At the B3PW91 level, ordered Mg<sub>0.5</sub>Cd<sub>0.5</sub>S [I4<sub>1</sub>/amd, No. 141] shows a calculated VBM–CBM gap of 2.16 eV.